{"formula": "monoclinic (P21/c) Hf0.5Zr0.5O2 with Si on 3.12% of the cation sites and Ce on 3.12% of the cation sites", "case": "stress-free, one quasi-random Hf15Zr15SiCeO64 cell", "xc": "r2SCAN+rVV10", "ECN(Ce)": 6.5, "mean bond length around Ce [Å]": 2.241, "ECN(O)": 3.2, "mean bond length around O [Å]": 2.106}